orthorhombic Ba<sub>2</sub>InTiS<sub>5</sub> in Cmc2<sub>1</sub> / r2SCAN+rVV10 / Ba 5p PDOS per atom integrated over occupied states: 6.0 / normalized first moment of the occupied Ba 5p projected density of states about the VBM: -13.13 eV / In 5s PDOS per atom integrated over occupied states: 0.9 / normalized first moment of the occupied In 5s projected density of states about the VBM: -7.78 eV / In 5p PDOS per atom integrated over occupied states: 1.6 / Ti 3d PDOS per atom integrated over occupied states: 2.6
monoclinic Zr<sub>2</sub>PtAu in P2<sub>1</sub>/m / r²SCAN / Zr 4d PDOS per atom integrated over occupied states: 3.0 / centroid of the occupied Zr 4d PDOS (E<sub>F</sub> = 0): -2.67 eV / Pt 5d PDOS per atom integrated over occupied states: 8.8 / centroid of the occupied Pt 5d PDOS (E<sub>F</sub> = 0): -4.18 eV / Au 5d PDOS per atom integrated over occupied states: 9.4 / centroid of the occupied Au 5d PDOS (E<sub>F</sub> = 0): -5.75 eV
trigonal K<sub>2</sub>Zr(AsO<sub>4</sub>)<sub>2</sub> in P-3 / r²SCAN / As 4p PDOS per atom integrated over occupied states: 1.2 / normalized first moment of the occupied As 4p projected density of states about the VBM: -4.13 eV / O 2p PDOS per atom integrated over occupied states: 5.0 / normalized first moment of the occupied O 2p projected density of states about the VBM: -1.77 eV
tetragonal Ti<sub>2</sub>NiZn<sub>2</sub> in P4/nmm / r²SCAN / Ti 3d PDOS per atom integrated over occupied states: 3.1 / centroid of the occupied Ti 3d PDOS (E<sub>F</sub> = 0): -1.54 eV / Ni 3d PDOS per atom integrated over occupied states: 8.9 / centroid of the occupied Ni 3d PDOS (E<sub>F</sub> = 0): -2.17 eV / Zn 3d PDOS per atom integrated over occupied states: 9.9 / centroid of the occupied Zn 3d PDOS (E<sub>F</sub> = 0): -7.48 eV
CsNaGa2Cl8 in R-3 / r2SCAN+rVV10 / Cs 5p PDOS per atom integrated over occupied states: 6.0 / normalized first moment of the occupied Cs 5p projected density of states about the VBM: -5.47 eV / Ga 4s PDOS per atom integrated over occupied states: 0.8 / normalized first moment of the occupied Ga 4s projected density of states about the VBM: -7.30 eV / Ga 4p PDOS per atom integrated over occupied states: 1.5 / Cl 3p PDOS per atom integrated over occupied states: 5.5
tetragonal SrCaLa<sub>2</sub>Ru in P4/mmm / r²SCAN / La 5d PDOS per atom integrated over occupied states: 2.4 / centroid of the occupied La 5d PDOS (E<sub>F</sub> = 0): -1.50 eV / La 4f PDOS per atom integrated over occupied states: 0.2 / centroid of the occupied La 4f PDOS (E<sub>F</sub> = 0): -1.52 eV / Ru 4d PDOS per atom integrated over occupied states: 7.6 / centroid of the occupied Ru 4d PDOS (E<sub>F</sub> = 0): -2.10 eV
Ba3SrO4 in Cmmm / r²SCAN / Ba 5p PDOS per atom integrated over occupied states: 5.9 / normalized first moment of the occupied Ba 5p projected density of states about the VBM: -11.04 eV / O 2p PDOS per atom integrated over occupied states: 5.4 / normalized first moment of the occupied O 2p projected density of states about the VBM: -1.03 eV
orthorhombic Sc<sub>5</sub>Ir<sub>6</sub>Sn in Immm / r²SCAN / Sc 3d PDOS per atom integrated over occupied states: 1.9 / centroid of the occupied Sc 3d PDOS (E<sub>F</sub> = 0): -3.22 eV / Ir 5d PDOS per atom integrated over occupied states: 8.1 / centroid of the occupied Ir 5d PDOS (E<sub>F</sub> = 0): -3.27 eV / Sn 5s PDOS per atom integrated over occupied states: 1.3 / centroid of the occupied Sn 5s PDOS (E<sub>F</sub> = 0): -9.21 eV